hybrid DFT (HSE06) predicts that Zr2Ti2PdAu [I-4m2, no. 119] has a theoretical band gap of 0.00 eV.